Simulation summary

Task: estimate the optB88-vdW result for a neutral Ag interstitial in AgSnBi (R-3m) (24-atom cell).
Answer: density of states within about 0.4 eV of the Fermi energy 0.323 states/eV per atom